DFT results

Calculations on In₂Ag₃Au₃ [#156] with PET-OMat-S (machine-learned potential) yield a minimum optical phonon frequency ω_min at the Γ point (imaginary modes negative) of 12.46 cm⁻¹.

Calculations on Ta replacing Ni in B2 AlNi [#221] (1 in 16) with HSE06 yield a ΔE_sub of 2.96 eV.

With PBEsol, we obtain for a neutral B monovacancy in Cr₅B₂Ge [#140] (32-atom cell, from the pure elements) a formation energy E_f of 2.34 eV.

With PBEsol, we obtain for GaMg₂ (101̄0) [#189] (6.7 Å film) a theoretical energy gap of 0.00 eV.

Calculations on Ga₄InP₂As₃ (100) [#119] (6.0 Å film) with PBEsol yield an IP of 5.01 eV.

Calculations on a neutral Al vacancy in CaGaAlS4 [Cmcm] (56-atom cell) with HSE06 yield a theoretical largest spacing between adjacent energy levels near the Fermi level of 1.015 eV, a theoretical E_LUMO − E_HOMO of 0.306 eV, a total spin moment per cell of 1 μ_B and a maximum site-projected spin moment of 0.179 μ_B.

Calculations on SnCa₃ [#194] with PET-MAD-S 1.6 (machine-learned potential) yield a single-crystal elastic constant C44 of 22.31 GPa, a Poisson's ratio (Voigt–Reuss–Hill average) of 0.221, an isotropic aggregate VP of 4.251 km s⁻¹, a polycrystalline transverse sound velocity of 2.543 km s⁻¹ and a ΘD (elastic) of 266.2 K.

With r2SCAN, we obtain for O replacing N (site 2 of 2) in Nb₈CN₃ [#164] (1 in 12) a near-Fermi-level density of states (DOS, window half-width ≈ 0.4 eV) of 0.433 states/eV per atom.

Calculations on Cu₂SrSi₂ [#139] with PET-OMat-S (machine-learned potential) yield a ΔHf of -0.35 eV/atom.

With r2SCAN, we obtain for Cu substituting for Cd (site 2 of 2) in Mg3Cd2HgS6 [Cm] (1 in 6) a ΔE_sub of 1.85 eV.

Calculations on Ba replacing La in Al₉LaCa₂ [#166] (1 in 4) with HSE06 yield a near-Fermi-level density of states (DOS, window half-width ≈ 0.4 eV) of 0.374 states/eV per atom.

With PBEsol, we obtain for Zr replacing Ti in Al₂Ti [#141] (1 in 8) a ΔE_sub of -0.12 eV.

With HSE06, we obtain for Bi replacing Te (site 2 of 7) in Mo₂Ti₂SeTe₇ [#156] (1 in 21) (remark: doubtful: it includes the strain energy of another functional's geometry) a ΔE_sub of 1.65 eV.

With SCAN+rVV10, we obtain for Sr4Mg4Ga3Sn [Pm] (remark: doubtful: it includes the strain energy of another functional's geometry) a ΔH_mix relative to SrMgSn (Pnma) and SrMgGa (Pnma) of 6.246 meV atom⁻¹.

Calculations on Y replacing vanadium in tetragonal rutile VO₂ (1 in 8) with HSE06 (remark: doubtful: it includes the strain energy of another functional's geometry) yield a ΔE_sub of -1.38 eV.

Calculations on Sn substituting for P (next to 4 Al) in In2Al5P3As4 [R3m] (1 in 9) with HSE06 yield a theoretical largest spacing between adjacent energy levels near the Fermi level of 1.164 eV, a theoretical E_LUMO − E_HOMO of 0.219 eV, a total spin moment per cell of 1 μ_B and a maximum site-projected spin moment of 0.173 μ_B.

With r2SCAN, we obtain for Pd replacing Ta in TaSi₂ [#153] (1 in 9) (remark: doubtful: the average over energy may be far from the value at the Fermi level itself, and can even change the other way) a near-Fermi-level density of states (DOS, window half-width ≈ 0.4 eV) of 0.284 states/eV per atom.

With AM05, we obtain for a neutral Y monovacancy in SnNi₆Y₁₂ [#204] (38-atom cell) a near-Fermi-level density of states (DOS, window half-width ≈ 0.4 eV) of 0.886 states/eV per atom.

Calculations on the (100) surface of MoNi8 [I4/mmm] (11.2 Å film) with HISS (remark: doubtful: it includes the strain energy of another functional's geometry) yield a surface energy σ of 2.48 J/m².

With PBEsol+DMFT, we obtain for Si replacing Ge in AlFe₆Ge [#123] (1 in 4) a maximum dynamically screened moment of a d shell in the paramagnetic state of 1.695 μ_B and a maximum equal-time d-shell moment of 2.275 μ_B.

Calculations on Sn₂Pb₂SeTe₃ [#160] with LDA yield a single-crystal elastic constant C13 of 32.95 GPa, a single-crystal elastic constant C33 of 59.90 GPa, a single-crystal elastic constant C44 of 39.88 GPa and a Poisson's ratio (Voigt–Reuss–Hill average) of 0.247.

Calculations on NiRbBr₃ (101̄0) [#194] (6.3 Å film) with HSE06 (remark: not the ground state) yield a theoretical energy gap of 3.43 eV.

Calculations on Bi₄Sc₄Te₃Se [#107] with PET-MAD-S 1.6 (machine-learned potential) yield a maximum phonon frequency at Γ (simulation cell) of 225.3 cm⁻¹.

Calculations on the (100) surface of MnAuAg [I4mm] (8.3 Å film) with PBEsol+DMFT yield a maximum dynamically screened moment of a d shell in the paramagnetic state of 3.965 μ_B and a maximum equal-time d-shell moment of 4.014 μ_B.